Calculated properties

diamond cubic Si (space group Fd-3m), interstitial Sc, charge +1, spin 1, about C3v symmetry, nucleus: Si with 4 Si at 2.35 to 2.36 Å, 4.53 Å from the atom with the most spin, mean of 6 alike by PBEsol on HSE06 geometries (remark: the ground state is unsure) → spin density integrated over the atom's Voronoi cell 0.012 electrons
baddeleyite-type HfO2, tungsten interstitial defect (W_{i}), charge -3, spin 1/2, about C1 symmetry, nucleus: W with 4 O at 2.09 to 2.23 Å and 6 Hf at 2.57 to 2.75 Å, part of the defect and with the most spin by HSE06 (remark: this charge is never the stable one) → spin density integrated over the atom's Voronoi cell 0.454 electrons, s-projected spin magnetization within the atom's PAW sphere 0.113 electrons, net p-electron spin within the atom's projector augmented-wave sphere 0.008 electrons, Nd↑ − Nd↓ in the atom's PAW sphere 0.270 electrons, atomic f spin population ρf (PAW sphere) 0.001 electrons
quartz (SiO2) (space group No. 154), carbon–copper defect pair (C_{O}–Cu_{i}), charge +1, spin 1, about C1 symmetry, nucleus: Si with 3 O at 1.61 to 1.62 Å and 1 C at 1.79 Å, 1.79 Å from the atom with the most spin by HSE06 (remark: the ground state is unsure) → spin density integrated over the atom's Voronoi cell 0.032 electrons, s-projected spin magnetization within the atom's PAW sphere -0.005 electrons, net p-electron spin within the atom's projector augmented-wave sphere -0.002 electrons, Nd↑ − Nd↓ in the atom's PAW sphere 0.013 electrons
beta-Si3N4, gold interstitial defect (Au_{i}), charge 0, spin 1/2, about C3h symmetry, nucleus: Si with 4 N at 1.72 to 1.75 Å, 3.09 Å from the atom with the most spin, mean of 6 alike by r2SCAN on HSE06 geometries → spin density integrated over the atom's Voronoi cell 0.001 electrons
4H-SiC (space group P63mc), O on C's site next to interstitial H, 4H polytype, charge 0, spin 1/2, on the quasi-cubic site of C, about C1 symmetry, nucleus: Si with 4 C at 1.86 to 1.89 Å, 2.93 Å from the atom with the most spin by PBEsol on HSE06 geometries (remark: this charge is never the stable one) → spin density integrated over the atom's Voronoi cell 0.029 electrons
rutile SnO2 (space group P42/mnm), Mg on Sn's site, charge -1, spin 1/2, about Cs symmetry, nucleus: Sn with 6 O at 2.01 to 2.08 Å, 4.66 Å from the atom with the most spin by HSE06 → spin density integrated over the atom's Voronoi cell 0.000 electrons